{"formula": "bare Mo(110) as against amorphous SiO2 with 4.1 × 10¹⁴ OH/cm²", "case": "initial uptake of Mo(CO)6 after the inhibitor methanesulfonic acid (100 Pa; a full layer wherever it stays), precursor partial pressure 10 Pa", "xc": "transition-state theory on optB88-vdW//r²SCAN+rVV10 (no better than guessing on published processes)", "remark": "r2SCAN+rVV10 missed its lab check on sticking probabilities; first steps on ideal surfaces, not a film's selectivity; one patch of a glass that a learned potential made; the slab has a lower form; this approach missed its lab check on selectivity; uptake on Mo(110) may be too low", "orders of magnitude by which uptake on Mo(110) is faster than on SiO2 at 150 °C": -3.1, "orders of magnitude by which uptake on Mo(110) is faster than on SiO2 at 250 °C": -3.3}